Simulation summary

According to DD-PBE0 on HSE06 geometries, the Cl-Ta pair (Cl(O)–Ta(Zr)) in m-zirconium oxide (charge +1, spin 1/2, on the O site with 3 Zr at a mean 2.09 Å, about C1 symmetry, nucleus: Zr with 7 O at 2.04 to 2.25 Å, 3.34 Å from the atom with the most spin) has a net spin on the atom (in its Voronoi cell) of 0.014 electrons.
According to rev-vdW-DF2 on r2SCAN+rVV10 geometries, the reaction P-O + CH3OH → P-OCH3 + H-O of one molecule with one P-O bond in phosphorus-doped oxide (PSG) with 1 P per 8 Si (Si32P4O74 cell) (P–O scission at a site chosen as representative, 1.56 Å bond, target P bound to 4 O, leaving-group O shared by 1 P and 1 Si with a bridging angle of 144°) (remark: the same calculation in r2SCAN+rVV10 missed its lab check on reaction energies; the glass is a bond-switching model) has a reaction energy (from the free gas and the empty glass, negative if favourable) of -0.03 eV.